DFT results

O-site N near the a-Al₂O₃/a-InGa₃Zn₂O₈ interface, a-Al₂O₃ side, 1.8 Å from interface 1, local coordination 2 Al + 1 Ga; TASK (remark: one site in one model; shallow levels aren't counted; includes a wider rearrangement of the stack; a more oxidized form may be more stable); stable defect charge at EF − EV = 0, with EV that of a-InGa₃Zn₂O₈ 3 e; stable charge state at the CBM of amorphous InGa₃Zn₂O₈ -1 e
Hf-site Zn near the a-HfO₂/a-InGa₃Zn₂O₈ interface, within a-HfO₂, 0.9 Å beyond interface 2, first shell of 6 O; HSE06 hybrid DFT (remark: one site in one model; shallow levels aren't counted; includes a wider rearrangement of the stack); stable defect charge at EF − EV = 0, with EV that of a-InGa₃Zn₂O₈ 2 e; stable charge state at the CBM of amorphous InGa₃Zn₂O₈ -2 e